Computed values

We ran r2SCAN+rVV10 on Si$_{0.5}$Ge$_{0.5}$(100)-(2×1) with one H per dimer atom, after adsorption of 3.3 HCl per nm² (periodic surface cell, 1.23 nm² in area) (remark: a rebuilt layer, which a real surface needn't reach; one random arrangement of the alloy) and found that its mean Cl-Si bond length (added Cl bonded to 1 Si) is 2.055 Å.